DFT results

With PBEsol ΔSCF on r2SCAN+rVV10 geometries, we obtain for a surface Pt atom (bonded to 9 Pt, and to Al of the adsorbate; level with the adsorbate-free surface's top heavy atom; one of 3 alike) beside reacted AlEt3 (split into C2H5Al (on Pt) and 2 × C2H5 (on Pt)) on adsorbate-free Pt(111) (adsorbate coverage of 0.94 per nm²) (remark: its lab check passed, but had no case like this; other products may be lower) a core-level Pt 4f7/2 binding energy (from the Fermi level, calibrated to one measured line) of 71.05 eV and a core-level Pt 4f7/2 binding-energy shift (relative to the substrate's own line) of -0.01 eV.
With PBEsol ΔSCF on r2SCAN+rVV10 geometries, we obtain for a Pt atom (bonded to 4 C, and to 3 Ru of the surface) of intact adsorbed Pt(MeCp)Me3 on adsorbate-free Ru(0001) (adsorbate coverage of 0.99 per nm²) (remark: its lab check passed, but had no case like this; partly dissociated, with a bond stretched by over 18%; its calibration, in a metal, may not carry over; at best metastable, as a reacted form is lower; less sure for a transition metal in a compound) a core-level Pt 4f7/2 binding energy (from the Fermi level, calibrated to one measured line) of 72.11 eV.